Calculated properties

* RuRh2Pt (P4mm), (110) surface, 7.6 Å film: LDA (remark: doubtful: it includes the strain energy of another functional's geometry) surface energy 3.22 J/m2
* Y2HfN3 (I4/mmm), (110) surface, 9.5 Å film: GGA-PBEsol surface energy 1.16 J/m2
* Mg2HgZn2Se5 (I-4m2, No. 119), (100) surface, 4.1 Å film: HSE surface energy 0.29 J/m2
* Au5Cu2 (C2/c, No. 15), (001) surface, 10.9 Å film: r2SCAN+SOC (remark: doubtful: it includes the strain energy of another functional's geometry) surface energy 1.06 J/m2
* AgCd2AlSe4 (I-42m, No. 121), (100) surface, 9.0 Å film: HSE surface energy 0.52 J/m2
* La2IrPd (Amm2, No. 38), (010) surface, 5.9 Å film: optB88-vdW (remark: doubtful: it includes the strain energy of another functional's geometry) surface energy 1.50 J/m2
* LiSnBr3 (R3c, No. 161), (11-20) surface, 3.6 Å film: rev-vdW-DF2 (remark: doubtful: it includes the strain energy of another functional's geometry) surface energy 0.22 J/m2
* MoP2 (Cmc21), (100) surface, 9.4 Å film: r2SCAN+rVV10 surface energy 2.70 J/m2
* Nb5AlSn2 (I4/mcm, No. 140), (101) surface, 4.6 Å film: HSE (remark: doubtful: it includes the strain energy of another functional's geometry) surface energy 1.86 J/m2
* BaFeP (P4/nmm, No. 129), (100) surface, 17.1 Å film: GGA-PBEsol surface energy 1.09 J/m2
* Ba4SbTe2Cl (I4/mmm), (100) surface, 6.9 Å film: MACE-MPA-0 (machine-learned potential) surface energy 0.24 J/m2
* Fe8Pt (I4/mmm, No. 139), (100) surface, 17.1 Å film: r²SCAN (remark: doubtful: it includes the strain energy of another functional's geometry) surface energy 2.42 J/m2
* Ca2BiF (P4/nmm), (001) surface, 8.8 Å film: r2SCAN+D3(BJ)-ATM+SOC surface energy 0.58 J/m2
* tristrontium dibismuthide (R-3c, No. 167), (0001) surface, 10.8 Å film: r²SCAN surface energy 0.46 J/m2
* In4AlN5 (I-4m2), (100) surface, 6.9 Å film: r²SCAN (remark: doubtful: the cells may differ in a second way, such as a distortion that only some of them made, so their differences needn't come from the stated change) surface energy 1.63 J/m2
* LiBa2AgP2 (P-6m2), (11-20) surface, 8.9 Å film: HSE surface energy 0.73 J/m2
* In3Al2P4As (Imm2), (010) surface, 8.1 Å film: vdW-DF2 (remark: doubtful: it includes the strain energy of another functional's geometry) surface energy 0.70 J/m2
* CoAu2AgIn (P3m1, No. 156), (11-20) surface, 4.3 Å film: PET-OMat-S (machine-learned potential) (remark: doubtful: the cells may differ in a second way, such as a distortion that only some of them made, so their differences needn't come from the stated change) surface energy 0.66 J/m2
* Y4CSn2 (I4/mmm, No. 139), (100) surface, 9.5 Å film: HSE (remark: doubtful: it includes the strain energy of another functional's geometry) surface energy 1.16 J/m2
* CsNaMgO2 (C2/c), (110) surface, 10.0 Å film: HSE surface energy 0.37 J/m2
* PtSn4-type IrSn4, (010) surface, 17.2 Å film: r2SCAN+SOC (remark: doubtful: it includes the strain energy of another functional's geometry) surface energy 0.66 J/m2
* Mg3Ga2Al (Ibam, No. 72), (010) surface, 21.3 Å film: rev-vdW-DF2 (remark: doubtful: it includes the strain energy of another functional's geometry) surface energy 0.76 J/m2
* CsPo (P63/mmc), (11-20) surface, 6.2 Å film: r2SCAN+rVV10 (remark: doubtful: it includes the strain energy of another functional's geometry) surface energy 0.26 J/m2
* Ga3Al2P4Sb (Cm, No. 8), (010) surface, 3.9 Å film: HSE surface energy 0.61 J/m2